DFT results

Crystal & Case & Functional & Remark & Favoured charge state with the Fermi energy at the 4H-SiC VBM [e] & Stable charge state at the CBM of 4H-SiC [e] \\
\hline
O vacancy with added N near the Al₂O₃/4H-SiC(0001) interface & 0.8 Å into the a-Al₂O₃ from interface 1, (0001) Si face of 4H-SiC in contact with Al₂O₃ & TASK & one site in one model; shallow levels aren't counted; includes a wider rearrangement of the stack & 0.00 & -1 \\
interface-adjacent O vacancy in the SiO₂/4H-SiC(11̄00) heterostructure & layer: amorphous SiO₂, distance from interface 1: 0.4 Å, bonded atoms: 2 Si & HSE06 & one site in one model; shallow levels aren't counted; its rebonding leaves an atom further out short of a bond; involves a charge that breaks a bond of the interface's own & 2 & -1 \\